Computed values

Within DFT-PBEsol, an intermetallic Ag₃Al(100) slab (space group #12) (4.0 Å film) (remark: doubtful: the cells may differ in a second way, such as a distortion that only some of them made, so their differences needn't come from the stated change) is found to have a DOS within ~0.2 eV of E_F of 0.289 states/eV per atom. The (110) surface of FePt5Zn4 (space group P4/mmm) (4.0 Å film) was studied in DFT-PBEsol, where its DOS within ~0.2 eV of E_F equals 0.474 states/eV per atom, its degree of spin polarisation around E_F equals -24.93 % and its max. atomic spin moment m_s equals 3.111 μ_B. an intermetallic MgTi₂Ir₂(101) slab (space group #127) (10.9 Å film) was studied in DFT-r2SCAN, where its DOS within ~0.2 eV of E_F equals 0.686 states/eV per atom. Within DFT-HSE06, an intermetallic BaPtGa(100) slab (space group #129) (4.6 Å film) (remark: doubtful) is found to have a DOS within ~0.2 eV of E_F of 0.576 states/eV per atom. Within DFT-PBEsol, an intermetallic Ag₃InSn₂(010) slab (space group #63) (8.5 Å film) is found to have a DOS within ~0.2 eV of E_F of 0.400 states/eV per atom. Within HISS, an intermetallic Cu₃Sn(10-10) slab (space group #194) (14.3 Å film) is found to have a DOS within ~0.2 eV of E_F of 0.262 states/eV per atom. an intermetallic Ni₆Zn₈Ga(0001) slab (space group #148) (9.7 Å film) was studied in DFT-r2SCAN, where its DOS within ~0.2 eV of E_F equals 0.596 states/eV per atom. Within r2SCAN-L, barium gallium germanide (BaGa₂Ge₂) (space group #139) is found to have a DOS within ~0.2 eV of E_F of 0.351 states/eV per atom. titanium tantalum niobium carbide (Ti₂Ta₂Nb₂C₃) (space group #12) was studied in DFT-PBEsol, where its DOS within ~0.2 eV of E_F equals 0.466 states/eV per atom. Within vdW-DF2, the (010) surface of AgCuNiSn (space group P21/m) (4.3 Å film) is found to have a DOS within ~0.2 eV of E_F of 0.631 states/eV per atom. Within r2SCAN+SOC, ZrAu2Al2 (space group P4/nmm) is found to have a DOS within ~0.2 eV of E_F of 0.406 states/eV per atom. The (101) face of titanium telluride (Ti₅Te₄) (space group #87) (10.3 Å film) was studied in DFT (LDA), where its DOS within ~0.2 eV of E_F equals 1.045 states/eV per atom. Within r2SCAN+SOC, the (100) surface of SrPtZn (space group P4/nmm) (4.3 Å film) is found to have a DOS within ~0.2 eV of E_F of 0.303 states/eV per atom. Within DFT-PBEsol, an intermetallic Ti₂Mo₃(11-20) slab (space group #166) (6.6 Å film) is found to have a DOS within ~0.2 eV of E_F of 1.139 states/eV per atom. Within HSE03, the (10-10) face of zirconium palladium antimonide (ZrPd₂Sb) (space group #194) (11.5 Å film) is found to have a DOS within ~0.2 eV of E_F of 0.271 states/eV per atom. Within DFT-r2SCAN, an intermetallic Ca₂Ni₂Ga₃(001) slab (space group #12) (12.3 Å film) is found to have a DOS within ~0.2 eV of E_F of 0.425 states/eV per atom. Within DFT-PBEsol, a (100) film of Au2InSn (about 8 Å thick ({11-20} on the underlying hexagonal axes), with Ag for the outermost In) is found to have a DOS within ~0.2 eV of E_F of 0.376 states/eV per atom. Within r2SCAN+SOC, the (100) surface of W2RuPt (space group I4/mmm) (3.9 Å film) is found to have a DOS within ~0.2 eV of E_F of 0.800 states/eV per atom. Within optB88-vdW, the (101) face of tantalum niobium carbide (TaNbC₂) (space group #141) (11.9 Å film) is found to have a DOS within ~0.2 eV of E_F of 0.322 states/eV per atom. Within DFT-r2SCAN, a CuUPO(100) slab (space group #129) (7.4 Å film) is found to have a DOS within ~0.2 eV of E_F of 0.294 states/eV per atom, a degree of spin polarisation around E_F of 80.18 % and a max. atomic spin moment m_s of 2.110 μ_B. an intermetallic MgPtNiAl(110) slab (space group #216) (4.3 Å film) was studied in DFT-r2SCAN (remark: doubtful), where its DOS within ~0.2 eV of E_F equals 0.527 states/eV per atom. an intermetallic Sc₄TiIn₅(110) slab (space group #123) (4.4 Å film) was studied in DFT (LDA), where its DOS within ~0.2 eV of E_F equals 1.086 states/eV per atom, its degree of spin polarisation around E_F equals 8.46 % and its max. atomic spin moment m_s equals 1.076 μ_B. Within DFT-r2SCAN, a Heusler GaRu₂V(110) slab (4.2 Å film) is found to have a DOS within ~0.2 eV of E_F of 0.799 states/eV per atom. Within DFT-PBEsol, a (110)-oriented film of intermetallic LaYRuCu (about 7 Å thick) is found to have a DOS within ~0.2 eV of E_F of 0.711 states/eV per atom. The (110) surface of TiV2Cr (space group P4/mmm) (4.1 Å film) was studied in DFT (LDA), where its DOS within ~0.2 eV of E_F equals 1.559 states/eV per atom. Within DFT-r2SCAN, the (101) surface of HfTa4Si3 (space group I4/mcm) (6.8 Å film) is found to have a DOS within ~0.2 eV of E_F of 0.591 states/eV per atom. Within DFT-r2SCAN, an intermetallic Hf₂Ni₃CuAl₂(11-20) slab (space group #156) (8.2 Å film) is found to have a DOS within ~0.2 eV of E_F of 0.633 states/eV per atom. Within DFT-r2SCAN, the (010) face of hafnium tungsten carbide (Hf₃WC₄) (space group #12) (6.4 Å film) is found to have a DOS within ~0.2 eV of E_F of 0.366 states/eV per atom. an intermetallic TiPd₅Cu₂(100) slab (space group #139) (9.8 Å film) was studied in DFT-PBEsol, where its DOS within ~0.2 eV of E_F equals 0.385 states/eV per atom. Within vdW-DF3-opt1, the (100) surface of Ti2ZnAl3 (space group Cmmm) (7.7 Å film) is found to have a DOS within ~0.2 eV of E_F of 0.653 states/eV per atom. Within DFT-HSE06, a (111)-oriented film of titanium trialuminide (TiAl₃) (about 11 Å thick) is found to have a DOS within ~0.2 eV of E_F of 0.249 states/eV per atom. Within DFT-PBEsol, an intermetallic CoZnSn(010) slab (space group #40) (8.1 Å film) is found to have a DOS within ~0.2 eV of E_F of 0.909 states/eV per atom, a degree of spin polarisation around E_F of -48.42 % and a max. atomic spin moment m_s of 0.834 μ_B.